Task: estimate the PBEsol ΔSCF on r2SCAN+rVV10 geometries result for a surface Co atom (bonded to 9 Co, and to I of the adsorbate; level with the adsorbate-free surface's top heavy atom; one of 10 alike) beside reacted SiI4 (split into Si (on Co) and 4 × I (on Co)) on adsorbate-free Co(0001) (coverage 1.19 per nm²) (remark: its lab check passed, but had no case like this; its calibration, in a metal, may not carry over; other products may be lower; about the mean of a spin-split line).
Answer: core-level Co 2p3/2 binding energy (from the Fermi level, calibrated to one measured line) 778.16 eV

Task: estimate the PBEsol ΔSCF on r2SCAN+rVV10 geometries result for a Co atom (in C6H5CoO; bonded to 6 C, and to 3 Ti of the surface) of the adsorbed product of the step CoCp(CO)2 → Co(C5H5)(CO)* + CO* on adsorbate-free Ti(0001) (coverage 0.84 per nm²) (remark: its lab check passed, but had no case like this; its calibration, in a metal, may not carry over; the product may have lower forms; less sure for a transition metal in a compound).
Answer: core-level Co 2p3/2 binding energy (from the Fermi level, calibrated to one measured line) 778.70 eV

Q: What does PBEsol ΔSCF on r2SCAN+rVV10 geometries give for a surface Co atom (bonded to 7 Si, and to In of the adsorbate; 0.6 Å below the adsorbate-free surface's top heavy atom; one of 3 alike) beside reacted InMe3 (split into CH3In (on Co and Si), CH3 (on Co and Si) and CH3 (on Si)) on CoSi2(111) (bare, Si-Co-Si termination) (coverage 0.91 per nm²) (remark: its lab check passed, but had no case like this; its calibration, in a metal, may not carry over; other products may be lower)?
A: The core-level Co 2p3/2 binding energy (from the Fermi level, calibrated to one measured line) is 778.38 eV.

Q: What does r2SCAN ΔSCF on r2SCAN+rVV10 geometries give for a Co atom (in C12H10Co2O6; bonded to 5 C and Co, and to O of the surface) of reacted dicobalt hexacarbonyl tert-butylacetylene (rearranged) on pristine monoclinic HfO2(-111) (coverage 0.76 per nm²) (remark: its lab check passed, but had no case like this; its calibration, in a metal, may not carry over; other products may be lower; less sure, as electrons probably drifted into a level that the hole pulls down; less sure for a transition metal in a compound)?
A: The core-level Co 2p3/2 binding energy (from the vacuum level of the adsorbate-free surface, calibrated to one measured line) is 786.72 eV.